{"compound": "clean (111) facet of Cu", "system": "inhibitor layer of acetic acid (bound by AcOH → C2H3O2* + ½ H2), 1.48 nm² cell", "method": "r2SCAN+rVV10", "remark": "this method missed its lab check on layers' densities and losses", "reaction energy per added molecule (from 0 to 0.7 per nm²) [eV]": -0.81, "reaction energy per added molecule (from 0.7 to 1.3 per nm²) [eV]": -0.88, "reaction energy per added molecule (from 1.3 to 2 per nm²) [eV]": -0.97, "reaction energy per added molecule (from 2 to 2.7 per nm²) [eV]": -0.80, "reaction energy per added molecule (from 2.7 to 4 per nm²) [eV]": -0.95, "reaction energy per added molecule (from 4 to 4.7 per nm²) [eV]": -0.93}
{"compound": "amorphous phase of AlN", "system": "reaction Al-N + H2 → Al-H + H-N of one molecule with one Al-N bond, at one 1.79 Å bond picked for a low product, with the attacked Al bonded to 4 N, and the leaving N to 3 Al at angles of 107° and 136° to the bond", "method": "PBE0-D3(BJ) on r2SCAN+rVV10 geometries", "remark": "barely checked against measurements; a learned potential made the glass; probably about 0.2 eV too low, to judge by coupled cluster on molecules; the search is unsure in glasses with a metal; the attacked bond doesn't fully break", "transition-state energy (relative to the free gas and the empty glass) [eV]": 1.53, "activation barrier (from the molecule's lowest state beside the bond) [eV]": 0.52}
{"compound": "a single Al adatom on Ru(0001), with a full layer of H in fcc hollows", "method": "transition-state theory on RPBE with r2SCAN+rVV10's prefactor", "remark": "the same calculation in r2SCAN+rVV10 missed its lab check on barriers", "rate per path of hopping in the easiest direction (25 °C) [s⁻¹]": 6.9e+09, "rate per path of hopping in the easiest direction (100 °C) [s⁻¹]": 3.4e+10, "rate per path of hopping in the easiest direction (250 °C) [s⁻¹]": 2.1e+11, "rate per path of hopping in the easiest direction (400 °C) [s⁻¹]": 5.9e+11}
{"compound": "rutile-phase TiO2", "system": "(111) film at -2% biaxial strain, space group Cm, the ideal rutile cell's axes a ≤ b", "method": "DFT-PBEsol", "remark": "not checked against measurements; functionals disagree on whether it's polar; its symmetry isn't settled; undoped rutile TiO2 comes out much too soft", "mean polar displacement of Ti along a [Å]": 0.017, "mean polar displacement of Ti along b [Å]": 0.017, "mean polar displacement of Ti along c [Å]": 0.017}
{"compound": "Ni5Al3", "space_group": "Cmmm, #65", "system": "0.2 at.% excess Ni, with the a axis shorter than b", "method": "RPBE + dilute-defect thermodynamics", "remark": "the same calculation in r2SCAN missed its lab check on diffusion in compounds", "effective activation energy at 300 °C of diffusion by the Al vacancy, formation plus migration (along b) [eV]": 3.01, "effective activation energy at 300 °C of diffusion by the Ni vacancy, formation plus migration (along b) [eV]": 2.29, "effective activation energy at 300 °C of diffusion by the Ni interstitial, formation plus migration (along b) [eV]": 3.60}
{"compound": "amorphous indium gallium oxide with an atomic In:Ga ratio of 3:1", "system": "O atom (of a hydroxyl; neighbours In at 2.14 Å (which has 6 O), In at 2.25 Å (6 O), In at 2.27 Å (6 O); H at 0.995 Å; 0.99 Å from the defect) at an O vacancy holding two H (charge +2; as one H on metal and a hydroxyl; the missing O was bonded to 1 In and 2 Ga; nearest metals In at 1.8 Å, Ga at 1.8 Å, Ga at 2.7 Å, Ga at 2.9 Å and Ga at 3.5 Å)", "method": "DFT-r2SCAN", "remark": "such values missed their lab check; a learned potential made the glass", "quadrupole coupling C_Q of ¹⁷O [MHz]": -4.51, "field-gradient asymmetry η": 0.49}
{"compound": "OH-terminated amorphous HfO2 (6.7 OH nm⁻²)", "system": "reaction [C6H5N]H* + Hf(OtBu)4 → [C6H5N]Hf(OtBu)3* + tBuOH (Hf(OtBu)4 = tetrakis(tert-butoxo)hafnium) at a full inhibitor layer of aniline (bound by aniline + OH* → C6H6N* + H2O; 4.2 per nm²), 1.19 nm² cell", "method": "optB88-vdW//r2SCAN+rVV10", "remark": "not checked against measurements; one patch of a glass that a learned potential made", "reaction energy (from the separated reactants to the separated products) [eV]": 2.09}
{"compound": "clean Ru(0001) vs. methylated amorphous SiO2 as a proxy for SiOCH, with Si-CH3 and OH densities of 2.8 and 1.4 nm⁻²", "system": "initial uptake of (ethylcyclopentadienyl)(pyrrolyl)ruthenium after the inhibitor acetylacetone (enol) (100 Pa; a layer with a one-molecule gap in each cell wherever it stays), precursor at 10 Pa", "method": "transition-state theory on optB88-vdW//r2SCAN+rVV10 (no better than guessing on published processes)", "remark": "r2SCAN+rVV10 missed its lab check on sticking probabilities; first steps on ideal surfaces, not a film's selectivity; one patch of a glass that a learned potential made; the limits are for a further step that takes 1 s or no time; the slab may have a lower form; this approach missed its lab check on selectivity; uptake on Ru(0001) is rough", "lower limit of log10 of the uptake rate on Ru(0001) over that on SiOCH (250 °C)": 6.8, "lower limit of log10 of the uptake rate on Ru(0001) over that on SiOCH (350 °C)": 3.1, "upper limit of log10 of the uptake rate on Ru(0001) over that on SiOCH (250 °C)": 8.2, "upper limit of log10 of the uptake rate on Ru(0001) over that on SiOCH (350 °C)": 7.0}
{"compound": "amorphous InGaZnO4", "system": "Ga atom (bonded to 4 O; to 5 O without the defect; 2.16 Å from the defect) at an O vacancy holding one H (charge +1; as H on metal; the missing O was bonded to 1 In, 2 Ga and 1 Zn; nearest metals Zn at 2.0 Å, Ga at 2.2 Å, In at 2.3 Å, Zn at 3.3 Å and Ga at 3.4 Å)", "method": "HSE06 on r2SCAN geometries", "remark": "such values missed their lab check; a learned potential made the glass; includes a lasting rearrangement of the glass", "quadrupole coupling C_Q of ⁷¹Ga [MHz]": 22.4}
{"compound": "Si(001)-2×1 with adsorbed H on all spectator sites", "system": "band of the bend of GeH bonded to two Si (mixed with the bend of H bonded to Ge and Si; the higher in wavenumber of 2 such; one mode per cell) at the reacting site after the step Cl* + H* → HCl(g) (with both atoms from the first of two neighbouring top atoms that aren't dimerised (SiH-Cl and GeH-H); each site atom also has an outer H), 2.4 nm² cell", "method": "rev-vdW-DF2", "remark": "the product may have lower forms", "harmonic wavenumber [cm-1]": 544}
{"compound": "(112) facet of tetragonal WSi2, Si-terminated, with adsorbed OH", "system": "1.24 nm² cell", "method": "rev-vdW-DF2", "remark": "not checked against measurements", "mean formation energy per adsorbate (0.8 per nm², against H2O(g) and H2(g)) [eV]": -1.39, "mean formation energy per adsorbate (2.4 per nm², against H2O(g) and H2(g)) [eV]": -1.38, "mean formation energy per adsorbate (4.8 per nm², against H2O(g) and H2(g)) [eV]": -1.35}
{"compound": "reaction Ni(iPr-amd)2* → Ni(CH3CH(CH3)NC(CH3)NC(CH3)CH3)(iPr-amd)* + H* on Al/Ni-terminated NiAl(110) precovered with 2.4 CH3 per nm²", "system": "1.64 nm² cell, iPr-amd: N,N'-diisopropylacetamidinate", "method": "rev-vdW-DF2", "remark": "this method missed its lab check on clean surfaces' barriers; the surface itself rearranges", "energy of the transition state relative to the gas-phase reactant [eV]": -1.12}
{"compound": "MoOCl4(ads) → MoOCl3(ads) + Cl(ads) on tetragonal MoSi2(110) (Mo/Si termination)", "method": "rev-vdW-DF2", "remark": "this method puts whole depositions too far uphill", "reaction energy (each species adsorbed separately) [eV]": -0.75}
{"compound": "amorphous In-Ga-Zn oxide (In:Ga:Zn = 4:2:3)", "system": "O atom (neighbours Ga at 1.88 Å (which has 4 O), In at 2.05 Å (5 O), In at 2.06 Å (5 O); 2.43 Å from the defect) at an O vacancy (charge 0; the missing O was bonded to 3 In and 1 Zn; nearest metals Zn at 1.8 Å, In at 2.1 Å, In at 2.6 Å, In at 2.7 Å and Ga at 3.1 Å), 1 eV broadening, energy scale calibrated to ZnO's measured peak", "method": "r2SCAN with half a core hole", "remark": "not checked against measurements; a learned potential made the glass", "peak cross-section of the O K-edge absorption (1st of 5 peaks) [Mb]": 0.69, "peak cross-section of the O K-edge absorption (2nd of 5 peaks) [Mb]": 0.88, "peak cross-section of the O K-edge absorption (3rd of 5 peaks) [Mb]": 0.83, "peak cross-section of the O K-edge absorption (4th of 5 peaks) [Mb]": 0.85, "peak cross-section of the O K-edge absorption (5th of 5 peaks) [Mb]": 0.64}
{"compound": "low-cristobalite SiO2(101) carrying 4.9 single (Q³) SiOH groups per 100 Å²", "system": "reaction O-H* + GeMe4 → O-GeMe3* + CH4 (first ligand exchange), 1.63 nm² cell", "method": "transition-state theory on r2SCAN+rVV10", "remark": "this method missed its lab check on barriers", "log10 of the rate constant of crossing the barrier in s⁻¹ (from the adsorbed state, 300 °C)": -2.0, "log10 of the rate constant of crossing the barrier in s⁻¹ (from the adsorbed state, 400 °C)": 0.0}
{"compound": "zinc blende AlN with Y on 25% of the cation sites", "system": "stress-free, one quasi-random Al36Y12N48 cell", "method": "r2SCAN+rVV10", "remark": "not checked against measurements", "energy relative to the wurtzite phase [meV per formula unit]": 117.6}
{"compound": "substitutional hydrogen on an oxygen site, H_O, in amorphous indium gallium zinc oxide (In:Ga:Zn = 1:1:2)", "system": "charge +1, with H bonded to Ga at 1.68 Å, Zn at 1.92 Å, In at 2.22 Å, and 2.70 Å from the nearest O", "method": "DFT-r2SCAN", "remark": "a learned potential made the glass; this method's wavenumbers just missed their lab check", "highest harmonic wavenumber of H [cm-1]": 1477, "Bader charge of H [e]": -0.50}
{"compound": "oxygen vacancy near the a-SiO2/a-InGaZnO4 interface (model 2)", "system": "5.4 Å into the amorphous SiO2 from interface 1, total charge 0, reaction: Si-Si + a free H atom → Si• + H-Si, or a bridge of H", "method": "HISS", "remark": "one path at one site in one model; not checked against measurements", "energy of the final state relative to the neutral site alone and a free H atom [eV]": -0.88}
{"compound": "second transition state in the aqueous cleavage of the Si-Si bond of Si(OH)2-Si on an edge of a ten-atom cage cut from silicon and capped with H, as on a (100) face (a cluster model of silicon) by OH⁻", "system": "3 further explicit waters, etchant at 1 mol/L, associative path; at this point: Si-Si breaks", "method": "B3LYP-D4/C-PCM", "Si-Si distance (bond to the leaving group) [Å]": 2.999, "magnitude of the imaginary frequency [cm-1]": 65}
{"compound": "Hf0.5Zr0.5O2:Ca (6.25 cat%) in the monoclinic P21/c phase with compensating V_O on 3.12% of sites", "system": "clamped to the polar phase's (001) plane at +2% biaxial strain, in its own lowest orientation, one quasi-random Hf15Zr15Ca2O62 cell", "method": "DFT-PBEsol", "remark": "not checked against measurements", "shortest edge of the pseudocubic cell [Å]": 5.140, "middle edge of the pseudocubic cell [Å]": 5.150, "longest edge of the pseudocubic cell [Å]": 5.354}
{"compound": "isolated neutral Fe–Sb diatomic system", "system": "lowest electronic state found, relative to the separate atoms", "method": "scalar-relativistic PBE0", "remark": "not checked against measurements", "interaction energy (2.2 Å apart) [eV]": -1.122}
{"compound": "hydroxylated α-Al2O3(0001), with 15.3 bridging OH per nm²", "system": "C atom (in C3H7Cl2Si; bonded to 2 H and 2 C) of the adsorbed product of the step O-H* + Si(nPr)Cl3 → O-Si(nPr)Cl2* + HCl, coverage 0.73 per nm²", "method": "r2SCAN ΔSCF on r2SCAN+rVV10 geometries", "remark": "its lab check passed, but had no case like this; the product may have lower forms", "core-level C 1s binding energy (from the vacuum level of the adsorbate-free surface, calibrated to one measured line) [eV]": 288.91}
{"compound": "clean W(110) single-crystal surface", "system": "ordered monolayer of the phosphonic acid C10H6F17O3P (R-PO(OH)2 → RPO3* + H2, R = 1H,1H,2H,2H-perfluorodecyl), 2.36 molecules per nm², 1 per cell", "method": "optB88-vdW on rev-vdW-DF2 geometries", "remark": "this kind of calculation missed its lab check; such changes were mostly too negative; noisy by about 0.05 eV", "change in work function on coating [eV]": -0.61}
{"compound": "the reaction CH3OH* → CH2OH* + H* on Si-terminated PtSi(011) (axes b < a < c)", "method": "rev-vdW-DF2", "remark": "not checked against measurements", "reaction energy (each species adsorbed separately) [eV]": -0.48}
{"compound": "CO/Al3Ti(110) adlayer system with Al termination", "system": "1.4 nm² cell", "method": "RPBE//rev-vdW-DF2", "remark": "not checked against measurements; the surface itself rearranges; at best metastable in rev-vdW-DF2; a forced packing, past saturation", "mean adsorption energy per adsorbate (negative if bound) (15.0 per nm²) [eV]": -0.04}
{"compound": "Heusler Ni2TaAl", "method": "TASK", "remark": "not checked against measurements; the lattice has imaginary phonons at 295 K in one or more functionals", "Fermi surface area summed over both spins [Å⁻²]": 25.6, "mean Fermi velocity [×10⁵ m/s]": 4.57, "density of states at the Fermi level [states/(eV atom)]": 0.479}
{"compound": "gas-phase dissociative electron attachment e⁻ + BMe3(NCMe) → BMe2(NCMe) + CH3⁻", "system": "NCMe: acetonitrile", "method": "ωB97M-V//ωB97X-D3(BJ)", "remark": "not checked against measurements", "thermochemical threshold energy at 0 K [eV]": 2.63}
{"compound": "gas-phase ion-pair formation e⁻ + GaMe3(NMe3) → GaMe2(NMe3)⁺ + CH3⁻ + e⁻", "method": "ωB97M-V//ωB97X-D3(BJ)", "remark": "not checked against measurements", "thermochemical threshold energy at 0 K [eV]": 8.01}
{"compound": "gas-phase reaction BiH2Br → BiH2 + Br", "method": "ωB97M-V//PBE0-D3(BJ)", "remark": "not checked against measurements", "bond dissociation enthalpy at 298 K [kJ/mol]": 239.0, "Gibbs energy of reaction at 298 K and 1 bar [kJ/mol]": 204, "Gibbs energy of reaction at 500 K and 1 bar [kJ/mol]": 180, "Gibbs energy of reaction at 700 K and 1 bar [kJ/mol]": 156}
{"compound": "(001)-oriented polar orthorhombic Hf0.5Zr0.5O2 (space group Pca2_1) between short-circuited (110)-oriented molybdenum electrodes", "system": "4 cation planes thick, ordered alloy, bcc Mo strained to fit the film, abrupt single-domain model, polarization counted from cubic fluorite, planes counted from the interface that the polarization points away from", "method": "r2SCAN+rVV10", "remark": "not checked against measurements", "density of states at the Fermi level in cation plane 1 [per eV per cation]": 0.099, "density of states at the Fermi level in cation plane 2 [per eV per cation]": 0.0068, "density of states at the Fermi level in cation plane 3 [per eV per cation]": 0.0090, "density of states at the Fermi level in cation plane 4 [per eV per cation]": 0.17}
{"compound": "on Rh(211), the step Rh(cyclo-CCH2CH2CHCHCH2CH2CH)(a) → Rh(a) + cyclo-CCH2CH2CHCHCH2CH2CH(a)", "method": "optB88-vdW//rev-vdW-DF2", "remark": "this method puts whole depositions too far uphill", "reaction energy (each species adsorbed separately) [eV]": 0.28}
{"compound": "surface obtained from clean α-MoO3(010) by exchanging 0.8 O/nm² for 2 F apiece", "system": "reaction O(surface) + F2(g) → 2 F(surface) + 1/2 O2(g), 1.29 nm² cell", "method": "HSE06//r2SCAN+rVV10", "remark": "not checked against measurements; the slab may be too thin", "mean reaction energy (from zero up to this coverage) [eV]": -2.94}